Computed values

TaWC (P3m1, trigonal) by GGA-PBEsol => density of states within about 0.2 eV of the Fermi level 0.326 states/eV per atom, mean Fermi velocity 6.764 10⁵ m/s, Drude plasma energy (mean over directions) 5.754 eV, Drude plasma energy (in the basal plane) 5.533 eV, Drude plasma energy (along c) 6.173 eV, resistivity times mean free path, ρλ (mean over directions) 10.99 10⁻¹⁶ Ω m²
β-Sn (I41/amd) by GGA-PBEsol => density of states within about 0.2 eV of the Fermi level 0.466 states/eV per atom, mean Fermi velocity 12.97 10⁵ m/s